First-principles data

formula  symmetry  case  theory  remark  result  measured
Mn2As  P4/nmm  -  PBEsol+SOC  -  magnetic moment 1.62 μB per atom  -
LaAuZn2Ga  Imm2  -  PBEsol  -  lowest optical phonon at the zone centre (negative if imaginary) 25.88 cm⁻¹  -
Ti3Pd5  P4/mmm, tetragonal  -0.8% biaxial strain in the (110) plane  r²SCAN  -  volume 15.2 Å³ per atom  -
Mg4SnZnO6  C2/m, monoclinic  -  SevenNet-0+D3(BJ) (machine-learned potential)  -  formation energy -2.20 eV per atom  -
TiAg  P-3m1, trigonal  4 + 4 superlattice  PBEsol  -  density of states within about 0.4 eV of the Fermi level 0.858 states/eV per atom  -
Hf4ON  Cmmm, orthorhombic  -  PBEsol  without LO-TO splitting  highest zone-center phonon 565 cm⁻¹  -
Cu2Ga4As2Se3S  C2  -  HSE06  -  calculated band gap 0.95 eV  -
KLiBe2P2  P-3m1  -  HSE06  -  calculated smallest direct gap 2.535 eV  -
CdSn3Se4  Pm-3m, cubic  -  PET-OMAD-S (machine-learned potential)  -  transverse speed of sound in a polycrystal 1.854 km/s; elastic Debye temperature 210.3 K  -
TaWRu6  P4/mmm  -  HISS+SOC  -  calculated band gap 0.00 eV  -
ordered SrSe0.5Te0.5  R-3m, rhombohedral  -  AFQMC  -  cohesive energy 4.253 eV/atom  -
Zr8TaW  P-1, triclinic  -  PBEsol  -  mean distance from Ta to its 8 nearest neighbours 2.911 Å  -
Pt2Mo-type MoNi2  Immm  -  PET-OMAD-S (machine-learned potential)  without LO-TO splitting  highest zone-center phonon 250 cm⁻¹  -
tantalum(IV) carbide  Cmcm, orthorhombic  on the lattice of TaB  PBEsol  -  lowest optical phonon at the zone centre (negative if imaginary) -108.6 cm⁻¹  -
RbCrF6  R-3, rhombohedral  -3.6% biaxial strain in the (0001) plane  r²SCAN  -  lattice constant a 7.189 Å; lattice constant c 7.569 Å; density 3.698 g/cm³; mean distance to the nearest neighbour 1.898 Å; shortest distance from F to its first shell of neighbours 1.766 Å; longest distance from F to its first shell of neighbours 1.766 Å  -
1T-hafnium(IV) sulfide  P-3m1, trigonal  +3% shear strain between [1-100] and [11-20]  PET-OMAD-S+D3(BJ) (machine-learned potential)  -  energy relative to the unstrained cell 3.250 meV/atom; shear stress 1.726 GPa  -
Mg3Cu3In  R-3m, rhombohedral  -  LDA  -  formation energy -0.03 eV per atom  -
ordered AlAs0.2Sb0.8  R3m, rhombohedral  +3% uniaxial strain along [1-100]  DD-r2SCANH+SOC  -  calculated smallest direct gap 0.918 eV  -
Ti3WPd2  Cmmm, orthorhombic  at 3 GPa  PBEsol  -  density of states within about 0.2 eV of the Fermi level 0.926 states/eV per atom  -
In4BAs5  R3m  -  r²SCAN  -  lowest optical phonon at the zone centre (negative if imaginary) 32.91 cm⁻¹  -
BeCdO2  I-42d  +1% uniaxial strain along [100]  r²SCAN  -  lattice constant c 7.610 Å; density 6.092 g/cm³; mean distance to the nearest neighbour 1.805 Å; shortest distance from Cd to its first shell of neighbours 2.229 Å; longest distance from Cd to its first shell of neighbours 2.234 Å; mean transverse strain -0.451 %  -
Ta2V3Cu  R-3m  -  r2SCAN+rVV10  -  calculated band gap 0.00 eV  -
ordered In0.2Ga0.8P  Imm2, orthorhombic  -  PBEsol  -  volume 21.1 Å³ per atom  -
TaZr2  P6/mmm, hexagonal  -  PBEsol  -  lowest optical phonon at the zone centre (negative if imaginary) 49.22 cm⁻¹  -
TiNbCN  Pmma, orthorhombic  -  r²SCAN  -  volume 10.4 Å³ per atom  -
NTe2O  P-1, triclinic  -  rVV10  without LO-TO splitting  highest zone-center phonon 707 cm⁻¹  -
anatase-type SnO2  I41/amd  -  SCAN+rVV10  -  calculated band gap 2.25 eV  SnO2 (phase not stated): band gap = 3.5 eV (approximate value, undoped n-type)
RbSnGaF6  P1, triclinic  on the lattice of RbSnAlF6  r²SCAN  doubtful  calculated smallest direct gap 5.266 eV  -
TaPt2  Cmcm, orthorhombic  -0.75% uniaxial strain along [100]  HSE06  without LO-TO splitting  highest zone-center phonon 188 cm⁻¹  -
KNaMg2Ge4O10F2  C2/m, monoclinic  -  PBEsol  -  lowest optical phonon at the zone centre (negative if imaginary) 58.28 cm⁻¹; mean electronic relative permittivity 2.784; long-wavelength refractive index (mean over directions) 1.669  -
WPt3Zn2  P4/mmm, tetragonal  -  HSEsol  -  elastic constant C33 317.6 GPa; elastic constant C44 102.0 GPa; Poisson's ratio (Hill average) 0.305; longitudinal speed of sound in a polycrystal 4.593 km/s; transverse speed of sound in a polycrystal 2.432 km/s; elastic Debye temperature 333.8 K  -
Ru4PtAl5  P4/mmm, tetragonal  -  PET-OMat-S (machine-learned potential)  -  bulk modulus 193 GPa  -